Simulation summary

At the HSE06 with r2SCAN's spin-orbit shift level, a WSeS/ZrS2 heterobilayer shows a calculated E_g(bottom layer) of 1.98 eV and a calculated E_g(top layer) of 1.90 eV.
According to r2SCAN+rVV10 with HSE06 band edges, cubic ZnSe(100) grown on chalcopyrite MgGeP2(001) has a valence-band offset (film minus the substrate) of 0.131 eV and a conduction-band offset (film minus the substrate) of 0.387 eV.
At the r2SCAN+rVV10 level, I-42d CuInS2(101) on P4mm BaTiO3(110), fit 2 shows a work of separation per unit area of 0.905 J m⁻², a minimum distance across the interface d_min of 2.08 angstrom and an interface dipole of 1.33 eV.
At the r2SCAN+rVV10 level, Pm-3m ThRh3(100) on Pm-3m CsBr(100), fit 3 shows a minimum distance across the interface d_min of 2.61 angstrom and an interface dipole of 0.372 eV.
According to r2SCAN+rVV10, the tetragonal BiOI(001)/tetragonal BiOCl(001) interface has a work of separation per unit area of 0.322 J m⁻², a minimum distance across the interface d_min of 3.86 angstrom and an interface dipole of -0.317 eV.
At the r2SCAN+rVV10 with HSE06 band edges level, γ-Mg2GeO4(111) grown on columbite-type CaNb2O6(100) shows a valence-band offset (film minus the substrate) of 1.14 eV and a conduction-band offset (film minus the substrate) of 1.11 eV.
At the r2SCAN+rVV10 with HSE06 band edges level, cubic InAs(110) grown on hexagonal Sc2O2S(0001) shows a valence-band offset (film minus the substrate) of 1.23 eV and a conduction-band offset (film minus the substrate) of -1.73 eV.
At the r2SCAN+rVV10 level, the hexagonal HfB2(11-20)/orthorhombic Bi2GeO5(100) interface shows a minimum distance across the interface d_min of 1.45 angstrom and an interface dipole of -0.408 eV.
According to r2SCAN+rVV10 with HSE06 band edges, body-centered cubic Nb(100) on top of cubic LaN(100) (remark: this method failed a lab check: a barrier's change between two metals on one substrate) has a barrier height Φ_Bn of -0.463 eV and a barrier height Φ_Bp of 1.10 eV.
At the r2SCAN+rVV10 level, the GaSe(0001) [P63/mmc]/trigonal MgBe2N2(0001) interface shows a work of separation per unit area of 0.309 J m⁻², a minimum distance across the interface d_min of 3.12 angstrom and an interface dipole of -0.0154 eV.
According to r2SCAN+rVV10, I4/mmm In(101) on Pa-3 PdAs2(110), fit 4 has a work of separation per unit area of 1.54 J m⁻², a minimum distance across the interface d_min of 2.66 angstrom and a ΔΦ (film relative to the substrate) of -0.818 eV.
According to r2SCAN+rVV10 with HSE06 band edges, Fd-3m Si(110) on I-42d ZnGeP2(110) has a valence-band offset (film minus the substrate) of 0.300 eV and a conduction-band offset (film minus the substrate) of -0.452 eV.
At the r2SCAN+rVV10 level, P63/mmc Co(0001) on R-3m KLaO2(0001) shows a minimum distance across the interface d_min of 3.18 angstrom and an interface dipole of 3.23 eV.
According to r2SCAN+rVV10, the hexagonal NiSb(0001)/hexagonal BN(0001) interface, coincidence cell 2 has a minimum distance across the interface d_min of 3.57 angstrom and an interface dipole of 0.395 eV.
At the r2SCAN+rVV10 with HSE06 band edges level, R-3m LaCuO2(01-12) on Pnnm InS(010) shows a valence-band offset (film minus the substrate) of -0.312 eV and a conduction-band offset (film minus the substrate) of 1.62 eV.
At the r2SCAN+rVV10 level, Fm-3m TiN(100) on F-43m CuI(100) shows a minimum distance across the interface d_min of 1.90 angstrom and an interface dipole of -1.37 eV.
According to r2SCAN+rVV10, P3121 GaPO4(10-10) on P3221 SiO2(10-10), fit 3 has a minimum distance across the interface d_min of 1.64 angstrom.
According to r2SCAN+rVV10, the cubic HfRu(100)/wurtzite-stannite Cu2CdSiSe4(010) interface (remark: this method failed a lab check: work of separation) has a work of separation per unit area of 2.36 J m⁻².
According to r2SCAN+rVV10 with HSE06 band edges, antimonene monolayer in contact with Tl(0001) (remark: this method failed a lab check: a barrier's change between two contacts, against spectra) has a barrier height Φ_Bn of 0.535 eV and a barrier height Φ_Bp of 0.935 eV.
At the r2SCAN+rVV10 level, the trigonal CaI2(0001)/rhombohedral RbLaSe2(0001) interface shows a work of separation per unit area of 0.151 J m⁻², a minimum distance across the interface d_min of 3.82 angstrom and an interface dipole of 0.664 eV.
At the r2SCAN+rVV10 with HSE06 band edges level, P6/mmm YSi2(10-10) on I-42d CuInTe2(103), fit 3 (remark: this method failed a lab check: a barrier's change between two metals on one substrate) shows a barrier height Φ_Bn of 0.488 eV and a barrier height Φ_Bp of 0.344 eV.
At the r2SCAN+rVV10 level, Ag(111) deposited on TiO2-terminated BaTiO3(001) (cubic perovskite type) shows an interface distance d_int of 2.53 angstrom.
At the r2SCAN+rVV10 level, the rhombohedral LiPb(11-20)/cubic CoSi2(110) interface shows a work of separation per unit area of 1.67 J m⁻², a minimum distance across the interface d_min of 2.54 angstrom and a ΔΦ (film relative to the substrate) of -1.21 eV.
At the r2SCAN+rVV10 level, the TiSi2(010) [Fddd]/cubic RuAl(110) interface shows a work of separation per unit area of 4.19 J m⁻², a minimum distance across the interface d_min of 2.26 angstrom and a ΔΦ (film relative to the substrate) of -0.264 eV.